Simulation summary

We ran DD-PBE0 on HSE06 geometries on substitutional Si on the B site adjacent to a N-site vacancy in c-BN (charge +1, spin 1/2, about Cs symmetry, nucleus: B with 4 N at 1.56 to 1.57 Å, 2.49 Å from the atom with the most spin, mean of 2 alike) and found that its isotropic ¹¹B hyperfine coupling constant is 8.33 MHz, its axial part b of the boron-11 hyperfine tensor (where A∥ = a + 2b) is 1.35 MHz, its ¹¹B quadrupolar coupling constant CQ is 0.24 MHz and its Voronoi spin population of the atom is 0.010 electrons.
When substitutional B on the C site adjacent to substitutional Ge on the Si site in 4H-SiC in P6_3mc, no. 186 (4H polytype, charge 0, spin 1/2, on the hexagonal site of Si and the quasi-cubic site of C, about C1 symmetry, nucleus: B with 3 Si at 1.91 to 1.98 Å and 1 Ge at 2.01 Å, part of the defect and with the most spin) is calculated with r2SCAN on HSE06 geometries (remark: in a test radical the isotropic part was over 25% off the all-electron value), the isotropic ¹¹B hyperfine coupling constant is 29.8 MHz and the axial part b of the boron-11 hyperfine tensor (where A∥ = a + 2b) is 20.5 MHz.